We ran HSE06 on the Rb₂AcOsO₆(110) surface (#225) (9.2 Å film) and found that its near-Fermi-level density of states (DOS, window half-width ≈ 0.2 eV) is 0.319 states/eV per atom.